Calculated properties

| crystal | symmetry | theory | result |
|---|---|---|---|
| NbVNi<sub>2</sub> | Imma, No. 74 | HSE03 | density of states within about 0.4 eV of the Fermi energy 0.610 states/eV per atom; polycrystalline shear modulus in the Voigt-Reuss-Hill approximation 70.28 GPa; Young's modulus (Voigt–Reuss–Hill average) 189.9 GPa; highest zone-center phonon frequency of the computed cell 289.0 cm-1; formation energy referenced to the P4/nmm phases of NbNi and VNi 40.89 meV/atom; Poisson's ratio (Hill) 0.351 |
| Ta<sub>2</sub>Ru<sub>3</sub>VN<sub>6</sub> | P-6m2, No. 187 | GGA-PBEsol | lowest optical phonon frequency at Γ (imaginary shown as negative) -198.6 cm-1 |
| AlSCl | R3m, No. 160 | rev-vdW-DF2 | lowest optical phonon frequency at Γ (imaginary shown as negative) 76.24 cm-1; lattice thermal conductivity (κ<sub>xx</sub> + κ<sub>yy</sub> + κ<sub>zz</sub>)/3 at 300 K 7.221 W/m·K; lattice thermal conductivity perpendicular to the c axis at 300 K 10.07 W/m·K; direction-averaged lattice contribution to the thermal conductivity at 300 K with every element isotopically pure 7.392 W/m·K |
| MgCuPtAl | F-43m, No. 216 | r²SCAN | density of states within about 0.2 eV of the Fermi energy 0.277 states/eV per atom; ⟨v<sub>F</sub>⟩ 11.20 10⁵ m/s; unscreened plasma energy averaged over polarisation directions 8.049 eV; bulk resistivity × MFP, directional mean 8.679 10⁻¹⁶ Ω m² |
| NiCu<sub>2</sub> | I4/mmm, No. 139 | r²SCAN | lattice parameter along the a axis 2.498 angstrom; cell parameter along the c axis 10.61 angstrom; crystal density 9.318 g/cm³; average nearest-neighbor distance 2.484 angstrom; shortest Cu–neighbor distance in the first coordination shell 2.484 angstrom; longest center-to-vertex distance in the Cu coordination polyhedron 2.532 angstrom |
| BaAg2SiS4 | I-42m | r²SCAN | reciprocal of the direction-averaged inverse hole effective mass 0.530 m_e; highest zone-center phonon frequency of the computed cell 509.9 cm-1 |
| PtPd<sub>2</sub>Mg | P4/mmm, No. 123 | vdW-DF3-opt2 | density of states within about 0.2 eV of the Fermi energy 0.948 states/eV per atom; ⟨v<sub>F</sub>⟩ 3.477 10⁵ m/s |
| PoAlGaS<sub>4</sub> | I-4, No. 82 | PET-MAD-S 1.6 (machine-learned potential) | Debye temperature from elastic constants 252.4 K |